Computed values

Ge wet-etch step modeled by Ge-Ge cleavage of the Ge(GeH3)(OH)2-GeH3 cluster with F⁻(aq), extra explicit waters: 4, etchant: 1 M, mechanism: associative by PBE0-D3(BJ)/SMD//B3LYP-D4 (remark: this method missed its lab check) => Gibbs free energy of the reactant complex relative to the separated reactants at 25 °C 17.7 kJ mol⁻¹, ΔG_TS1 relative to the sum of the isolated reactants (Ge–F bond making, T = 25 °C) 45.5 kJ mol⁻¹, Gibbs energy change from the separated reactants to the first intermediate (adduct) at 25 °C 38.8 kJ mol⁻¹, ΔG(TS2, Ge–Ge cleavage) vs. separated reactants at 25 °C 104.1 kJ mol⁻¹, relative free energy of the bond-cleaved second intermediate bearing a new group on its center (25 °C, sum of isolated reactants set to zero) 95.1 kJ mol⁻¹, Gibbs free energy of TS3 (H transfer) relative to the separated reactants at 25 °C 106.8 kJ mol⁻¹
elemental silicon (Si), (As_Si–Cl_i) defect complex, overall spin moment 0 μB when the defect charge is +2, 1 μB when it is +1 by HISS (remark: one charge is never the lowest (negative U); the pair isn't bound at some charges; such barriers missed their lab check, and real ones can be far lower) => Marcus barrier for conduction-band electron capture by the +2 charge state 0.10 eV, classical h⁺ capture barrier (CCD curve crossing, q_initial = +1) 0.22 eV, Marcus barrier height for hole trapping at the defect with charge +1 0.33 eV
Al3Y (P63/mmc, hexagonal), (O_i–V_Y) defect complex by r2SCAN + defect scattering theory (remark: not checked against measurements) => direction-averaged residual resistivity per atomic percent in the dilute limit 61.3 μΩ cm per at.%, residual resistivity increase per at.% of defects along [100], dilute limit 81.9 μΩ cm per at.%, specific residual resistivity along the c axis (dilute limit) 20.2 μΩ cm per at.%
monoclinic HfO2 (P21/c), Lu on Hf's site next to W on Hf's site, charge -1, spin 1, about C1 symmetry, nucleus: O with 2 Hf at 2.04 to 2.10 Å and 1 W at 2.07 Å, 2.07 Å from the atom with the most spin by r2SCAN on HSE06 geometries => ¹⁷O C_Q -2.77 MHz, Voronoi spin population of the atom 0.084 electrons
aluminium arsenide (AlAs), (Si_Al–V_Al) defect complex, lowest-energy configuration for each charge state by DFT-HSE06 (remark: not checked against measurements) => ΔE_form at ε_vol = -1.5% (hydrostatic), q = -1, E_F at VBM -118 meV, ΔE_form at ε_vol = +1.5% (hydrostatic), q = -1, E_F at VBM 95 meV, ΔE_f at +2% biaxial strain in the (001) plane, lowest-energy defect orientation, q = -1, E_F = E_VBM -52 meV, change in defect formation energy at -1% strain under uniaxial stress along [110] for charge state -1, most favorable orientation, Fermi level at the VBM -134 meV, change in defect formation energy at +1% strain under uniaxial stress along [110] for charge state -1, most favorable orientation, Fermi level at the VBM -27 meV
the aqueous cleavage of the Si-N bond of Si(NH2)2(OH)-NHSiH3 (a cluster model of silicon nitride) by acid hydrolysis with H3O⁺, 4 further explicit waters, etchant at 1 mol/L, a second alternative to the lowest path found, associative path by ωB97M-V/SMD//B3LYP-D4 (remark: this method missed its lab check; ωB97M-V's Si-N barriers are far below those from measured etch rates) => Gibbs free energy barrier at 25 °C (largest rise from the reactants or any preceding minimum) 72.3 kJ mol⁻¹
β-Ga2O3 (C2/m), Hf on Ga's site next to Li on Ga's site, charge 0, spin 1/2, on the Ga site with 6 O at a mean 2.00 Å and the Ga site with 6 O at a mean 2.00 Å, about C1 symmetry, nucleus: O with 2 Ga at 1.80 to 1.81 Å and 1 Li at 1.98 Å, 2.91 Å from the atom with the most spin by DFT-HSE06 => ¹⁷O principal hyperfine coupling constant (smallest in magnitude) -2.67 MHz, ¹⁷O HFC principal value A_ii (second largest in magnitude) -2.88 MHz, oxygen-17 hyperfine interaction tensor eigenvalue farthest from zero -20.6 MHz, core spin-polarisation contribution to A_iso(¹⁷O) 4.75 MHz
gaseous MnI(CO)3, name: tricarbonyliodomanganese by binary-encounter-Bethe (BEB) theory on G0W0 levels//ωB97X-D3(BJ) (remark: not checked against measurements; a ground state's spin is unsure) => total electron-impact ionization cross section Q_ion(10 eV) 0.259 Å², total electron-impact ionization cross section Q_ion(12 eV) 1.26 Å², total electron-impact ionization cross section Q_ion(15 eV) 2.74 Å², total electron-impact ionization cross section Q_ion(20 eV) 5.64 Å², total electron-impact ionization cross section Q_ion(30 eV) 10.8 Å², total electron-impact ionization cross section Q_ion(50 eV) 15.4 Å²
SiH2(NHtBu)2 adsorbed on a free monolayer of MoS2, with one top S in 16 missing, 0.72 intact molecules per nm² by rev-vdW-DF2//r2SCAN+rVV10 (remark: not checked against measurements) => adsorption energy, defined as E(adsorbate/surface) − E(surface) − E(free adsorbate) -0.68 eV
the reaction SiH3N(CH3)2* → N(CH3)2* + SiH3* on Co/Si-terminated CoSi(100) precovered with 8.5 Cl per nm², 1.17 nm² cell by r2SCAN+rVV10//rev-vdW-DF2 (remark: the same calculation in rev-vdW-DF2 missed its lab check on clean surfaces' barriers; the surface itself rearranges; the layer rearranges into a higher form than its reference, and a lower one may exist; a lower path, on which other bonds change too, may exist; only an estimate, as no saddle converged; the slab's lower magnetic state isn't used; it binds differently on the clean surface) => transition-state energy relative to that on the clean surface, both referenced to the gas phase 4.30 eV
one N atom on a suspended h-BN monolayer with a V_B whose 3 rim atoms are O-substituted, atom at the site where it lands by RPBE-D3(0) on r2SCAN+rVV10 geometries => total spin moment M_s 3 μ_B
GaN(0001) with 1.9 × 10¹⁴ HCl/cm² adsorbed on an initial termination of 75% Ga–NH2 and 25% Ga–NH3, 1.05 nm² supercell by r2SCAN+rVV10 (remark: a rebuilt layer, which a real surface needn't reach; from a provisional projection; the polar slab has an unscreened field) => ICOHP(H-N), mean for added H bonded to 1 N -9.40 eV, average covalent bond order ICOBI between H and N for newly added H bonded to 1 N 0.84
amorphous In-Ga-Zn-O (In:Ga:Zn = 2:1:1), O atom (bonded to 1 In, 1 Ga and 1 Zn; 3.40 Å from the defect) at an O vacancy with one H 3.7 Å away (charge -1; as H on metal; the missing O was bonded to 1 In, 1 Ga and 1 Zn; the metals nearest to the vacant site are In at 2.2 Å, In at 2.6 Å, Ga at 3.3 Å, Zn at 3.6 Å and Ga at 3.8 Å) by LAK on r2SCAN geometries (remark: such values missed their lab check; a learned potential made the glass; it may ionize in a larger cell; metals trap two of the electrons, and in HSE06 such forms are almost never as stable as charge +1; includes a lasting rearrangement of the glass) => C_Q(¹⁷O) 3.65 MHz
AlSc (Pm-3m, cubic), freestanding 1.07 nm (111) film, 11 atomic planes, both outermost planes Al, [10-1] transport at 300 K by PBEsol on rescaled r2SCAN geometries (remark: not checked against measurements) => ballistic conductance per unit width G/W 4.85 G₀/nm, Sharvin conductance per unit cross section G_Sh/A 0.353 ×10¹⁵ S/m², ballistic conductance per area normalized to the bulk value 0.926, conductivity ratio σ/σ_bulk assuming equal, constant relaxation times 0.550
oxidation of the Ge–Ge bond in the Ge model cluster GeH2(GeH3)-GeH3 by aqueous H2O2, etchant 1 mol/L, concerted oxidation, no added explicit water molecules by r2SCAN-D4/SMD//B3LYP-D4 (remark: this method missed its lab check; the change with temperature is unreliable; a closed shell was kept, though an open one is lower; B3LYP-D4 and ωB97M-V disagree, so the saddle may be misplaced; ωB97M-V's barriers for Ge and SiGe are far above those from measured etch rates) => log₁₀(k_TST/s⁻¹) per bond (80 °C, [etchant] = 1 M) -5.0
hydroxylated wurtzite ZnO(0001) surface with 5.6 OH per nm² in bridge sites, N atom (bonded to 2 C and Hf; one of 2 alike) of intact adsorbed Hf(NMe2)4, coverage 0.92 × 10¹⁴ cm⁻² by PBEsol ΔSCF on r2SCAN+rVV10 geometries (remark: its lab check passed, but had no case like this; the slab has an unscreened polarization field; the slab's own field lowers the top's lines by roughly 0.2 eV against the substrate's; a bond of the surface opens) => E_B(N 1s) (adsorbate-free surface E_vac = 0, calibrated to one experimental line) 400.57 eV